DFT results

compound	symmetry	method	result
potassium cerium protactinium selenide K3Ce3PaSe8	R-3m, No. 166	r²SCAN+rVV10 shifted to the HSE06 gap	long-wavelength refractive index 2.18; ε_∞ 4.74; n at 589 nm 2.27; Δn (long-wavelength limit) 0.178; birefringence (λ = 589 nm) 0.234; direct absorption onset at α = 1 μm⁻¹ 1.97 eV
Cs4HBr2F	P2/m, No. 10	r²SCAN+rVV10 shifted to the HSE06 gap	long-wavelength refractive index 1.64; ε_∞ 2.70; n at 589 nm 1.67; Δn (long-wavelength limit) 0.018; birefringence (λ = 589 nm) 0.020; Abbe's number 33
C19H20INO3	P1	r²SCAN+rVV10 shifted to the HSE06 gap	long-wavelength refractive index 2.06; ε_∞ 4.23; Δn (long-wavelength limit) 0.946; birefringence (λ = 589 nm) 1.884; direct absorption onset at α = 1 μm⁻¹ 2.01 eV; calculated energy difference ΔE (absorption onset minus band gap) 0.00 eV
Fr4PoSe	P4/mmm	r²SCAN+rVV10 shifted to the HSE06 gap	long-wavelength refractive index 2.03; ε_∞ 4.10; n at 589 nm 2.22; Δn (long-wavelength limit) 0.012; birefringence (λ = 589 nm) 0.018; direct absorption onset at α = 1 μm⁻¹ 2.41 eV
C2H2F3KO4S	P2_1/c, No. 14	r²SCAN+rVV10 shifted to the HSE06 gap	long-wavelength refractive index 1.45; ε_∞ 2.11; n at 589 nm 1.46; Δn (long-wavelength limit) 0.024; birefringence (λ = 589 nm) 0.025; Abbe's number 92
potassium cerium niobium oxide KCeNbO5	C2/c, No. 15	r²SCAN shifted to the HSE06 gap	long-wavelength refractive index 1.87; ε_∞ 3.50; n at 589 nm 1.91; Δn (long-wavelength limit) 0.155; birefringence (λ = 589 nm) 0.172; Abbe's number 28
CoPuO4(OH)2	P-1, No. 2	r²SCAN+U shifted to the HSE06 gap	long-wavelength refractive index 2.34; ε_∞ 5.48; n at 589 nm 2.54; Δn (long-wavelength limit) 0.416; birefringence (λ = 589 nm) 0.461; Abbe's number 6.6
RbK5As2	P3m1	r²SCAN+rVV10 shifted to the HSE06 gap	long-wavelength refractive index 2.55; ε_∞ 6.52; n at 589 nm 3.27; Δn (long-wavelength limit) 0.183; birefringence (λ = 589 nm) 0.189; direct absorption onset at α = 1 μm⁻¹ 0.87 eV